Computed values

Within r²SCAN, Cd7SSe3Te3 [Cm, monoclinic] is found to have an average Cd-site bond length (6 nearest neighbors) of 2.933 Å.